First-principles data

## defect complex of an oxygen vacancy and an added hydrogen atom near the a-La₂O₃/a-SiO₂ heterointerface, 2.4 Å into the a-La₂O₃ from interface 1
HISS results
remark: one site in one model; the passivant doesn't stay bonded at the defect; an unsure charge correction; its depth differs with its charge; the same calculation in HSE06 missed its lab check
thermodynamic charge-state transition energy (+3/+1) measured from the valence band top of amorphous La₂O₃: 3.33 eV